Calculated properties

With ωB97M-V//ωB97X-D3(BJ), we obtain for gaseous AlMe3(NMe3) (name: trimethyl(trimethylamine)aluminium) a weight of C-centered 2p orbitals in the vertical-ionization hole orbital of 77 %, a weight of Al-centered 3p orbitals in the vertical-ionization hole orbital of 9 %, a weight of H-centered 1s orbitals in the vertical-ionization hole orbital of 6 %, a weight of C-centered 2s orbitals in the vertical-ionization hole orbital of 6 % and a root-mean-square radius of the orbital emptied on vertical ionisation of 1.9 angstrom.
With r2SCAN + T-matrix and Boltzmann transport, we obtain for beryllium replacing hafnium in monoclinic HfO2 (charge -2, Be relaxed off the site, like an interstitial beside a vacancy, no free-carrier scattering, 1e20 defects/cm³, averaged over directions) (remark: this method missed its lab check on dopants that give free carriers; the host's anharmonic force constants fit less well than usual) a lattice thermal conductivity at room temperature with defect scattering from the mass difference only of 12.2 W/(m K).
With RPBE//PBE0-D3(BJ), we obtain for the gas-phase reaction Hf(N(CH3)2)4 → Hf(CH3NCH2)(N(CH3)2)2 + HN(CH3)2 (remark: the same calculation in ωB97M-V missed its lab check on main-group barriers; the saddle lies below the separated products) an enthalpy of activation at 298 K for a single step of 146.4 kJ mol⁻¹.
With DFT (r2SCAN), we obtain for P at the Σ9 (221)[1-10] symmetric tilt grain boundary in bcc Mo (substituting for Mo 1.8 Å from the boundary plane, one solute atom per 0.89 nm²) (remark: this method missed its lab check) a ΔE_seg (bulk Mo substitutional reference, negative = exothermic segregation) of -1.71 eV.
With hybrid DFT (HSE06), we obtain for As on Si's site next to interstitial H in alpha-quartz SiO2 (space group P3221) (net spin 0 μB at charge +2 and 1 μB at charge +1) (remark: it has rearranged away from the named sites; one charge is never the lowest (negative U); the pair isn't bound at some charges; one vibration describes it poorly; such values missed their lab check) a Huang–Rhys factor in charge state +2, starting from the geometry of charge state +1 of 38, an effective phonon energy at charge +2, +2/+1 configuration coordinate of 85 meV, a Huang–Rhys factor in charge state +1, starting from the geometry of charge state +2 of 32, an effective phonon energy at charge +1, +2/+1 configuration coordinate of 95 meV and a photoluminescence linewidth at 0 K for recombination of a conduction-band electron with the defect in charge state +2 of 0.53 eV.
Calculations on the gas-phase dissociative ionization e⁻ + MoCp2Br → MoCpBr⁺ + Cp + 2 e⁻ with PBE0-D3(BJ)//ωB97X-D3(BJ) (remark: not checked against measurements) yield a thermodynamic threshold (T = 0 K) of 10.03 eV.
Calculations on gaseous ZrS2 (name: zirconium disulfide) with PBE0-D3(BJ)//ωB97X-D3(BJ) (remark: not checked against measurements) yield an ionization energy without geometry relaxation of 8.29 eV, an adiabatic ionization energy (AIE) of 7.99 eV, an EA (vertical) of 2.05 eV, an EA_ad of 2.15 eV and a negative-ion vertical detachment energy of 2.23 eV.
With LAK + Boltzmann transport with a constant mean free path, we obtain for Ge4 La1 Rh6 (space group P-6m2) (r2SCAN structure) (remark: not checked against measurements) a three-axis-averaged transverse orbital Δρ/ρ(0) at Bℓ = 100 T nm (ℓ the mean free path) of 1.1 %, a three-axis-averaged transverse orbital Δρ/ρ(0) at Bℓ = 1000 T nm (ℓ the mean free path) of 33 %, a longitudinal orbital magnetoresistance Δρ/ρ at Bℓ = 100 T nm, averaged over three axes of 0.33 % and a longitudinal orbital magnetoresistance Δρ/ρ at Bℓ = 1000 T nm, averaged over three axes of 8.8 %.
With ωB97M-V//ωB97X-D3(BJ), we obtain for the gas-phase oxidative addition of H2 to RhCl3 to form RhH2Cl3 (remark: this method missed its lab check on transition metals' reaction enthalpies; a ground state's spin is unsure; a species has a lower, rearranged form; the bond is only partly broken in the product) an enthalpy of reaction at 298 K of -4.8 kJ mol⁻¹, a Gibbs free energy of reaction at 100 °C and 1 bar of 35.1 kJ mol⁻¹, a Gibbs free energy of reaction at 200 °C and 1 bar of 45.8 kJ mol⁻¹, a Gibbs free energy of reaction at 300 °C and 1 bar of 56.5 kJ mol⁻¹ and a Gibbs free energy of reaction at 400 °C and 1 bar of 67.2 kJ mol⁻¹.
With DFT (r2SCAN), we obtain for a Ga atom (bonded to 5 O; to 4 O without the defect; 2.44 Å from the defect) at interstitial H (charge +1; as a hydroxyl; nearest metals Ga at 2.4 Å, In at 2.7 Å, Ga at 2.8 Å, Zn at 2.9 Å and In at 3.5 Å) in reduced-density amorphous InGaZnO4 (ρ = 5.53 g cm⁻³) (remark: such values missed their lab check; a learned potential made the glass) a ⁷¹Ga quadrupole coupling C_Q (eQV_zz/h) of 32.5 MHz and an asymmetry parameter η of the electric field gradient tensor of 0.54.
Calculations on HfCl4 adsorbed on a full inhibitor layer of ethanol (bound by EtOH + OH* → C2H5O* + H2O; 4.5 per nm²), less one molecule per cell, on hydroxylated m-ZrO2(-111) with 4.5 bridging OH/nm² (1.33 nm² cell, gas at 10 Pa) with transition-state theory on r2SCAN+rVV10 (remark: not checked against measurements; with estimated vibrations) yield a log10 θeq of the intact molecule at 250 °C, neglecting reactions of 0.0.
Calculations on wurtzite GaN with Lu on 33.3% of the cation sites ((0001) film at 0% biaxial strain, one quasi-random Ga32Lu16N48 cell) with DFT-LDA (remark: not checked against measurements) yield an electromechanical coupling factor kt² of 10.9 %.
Calculations on the gas-phase dissociative electron attachment e⁻ + Y(vinyl)Cl2 → Y(vinyl)Cl⁻ (rearranged) + Cl with B2GP-PLYP-D3(BJ)//ωB97X-D3(BJ) (remark: not checked against measurements) yield a thermodynamic threshold (T = 0 K) of 4.34 eV.
With r2SCAN-D4//ωB97X-D3(BJ), we obtain for the reaction ZnHBr(g) + e⁻ → ZnBr(g) + H⁻(g) (remark: not checked against measurements) a thermodynamic threshold (T = 0 K) of 2.60 eV.
Calculations on the decomposition of surface-bound SiCl3 to surface-bound SiCl2 and chlorine adatom on Rh(211) with RPBE//rev-vdW-DF2 (remark: not checked against measurements) yield a ΔEr (each adsorbed species calculated separately) of -1.24 eV.
Calculations on an Al atom (bonded to 3 C, and to N of the surface) of intact adsorbed AlMe3 on AlN(0001) with three NH2 and one NH3 per four outermost Al atoms, one on each (coverage 1.00 per nm²) with r2SCAN+rVV10 (remark: the slab has an unscreened polarization field) yield a shortest Al–C bond length of 1.98 angstrom, a max. Al-C bond distance of 1.99 angstrom, a distance from adsorbate Al to the bonded surface N atom of 2.09 angstrom and a z − z(top heavy atom of the adsorbate-free surface) of 2.2 angstrom.